breakdown of BH₂OH already adsorbed on molybdenum (111) into BH₂* and OH*
functional: harmonic transition-state theory on RPBE//rev-vdW-DF2
log10 kf(200 °C) in s⁻¹: 10.7
log10 kf(300 °C) in s⁻¹: 11.1
log10 kf(400 °C) in s⁻¹: 11.5
300 °C reverse rate constant per site at unit coverages, log10(k/s⁻¹): 5.8
log10 of the probability of reaction per surface impingement from the gas at 300 °C: 0.0

BF₂* dissociation to BF* + F* at the (0001) surface of ruthenium
functional: harmonic transition-state theory on optB88-vdW//rev-vdW-DF2
remark: the same calculation in rev-vdW-DF2 missed its lab check on barriers
log10 kf(200 °C) in s⁻¹: 5.2
log10 kf(300 °C) in s⁻¹: 6.6
log10 kf(400 °C) in s⁻¹: 7.5
300 °C reverse rate constant per site at unit coverages, log10(k/s⁻¹): 8.1